Computed values

r2SCAN predicts that AgBS$_{2}$ in #122 has a root-mean-square displacement of Ag along one axis at 298 K of 0.137 angstrom, a root-mean-square displacement of B along one axis at 298 K of 0.090 angstrom and a root-mean-square displacement of S along one axis at 298 K of 0.093 angstrom.

r2SCAN gives the yttrium magnesium scandium sulfide YMgScS$_{4}$ in #74 a root-mean-square displacement of Y along one axis at 298 K of 0.095 angstrom, a root-mean-square displacement of Mg along one axis at 298 K of 0.101 angstrom, a root-mean-square displacement of Sc along one axis at 298 K of 0.094 angstrom and a root-mean-square displacement of S along one axis at 298 K of 0.094 angstrom.

r2SCAN+rVV10 gives Hg$_{3}$HfSe$_{2}$Cl$_{6}$ in #14 a root-mean-square displacement of Hg along one axis at 298 K of 0.166 angstrom, a root-mean-square displacement of Hf along one axis at 298 K of 0.122 angstrom, a root-mean-square displacement of Se along one axis at 298 K of 0.145 angstrom and a root-mean-square displacement of Cl along one axis at 298 K of 0.167 angstrom.

r2SCAN predicts that the yttrium scandium oxide YScO$_{3}$ in #185 has a root-mean-square displacement of Y along one axis at 298 K of 0.064 angstrom, a root-mean-square displacement of Sc along one axis at 298 K of 0.062 angstrom and a root-mean-square displacement of O along one axis at 298 K of 0.074 angstrom.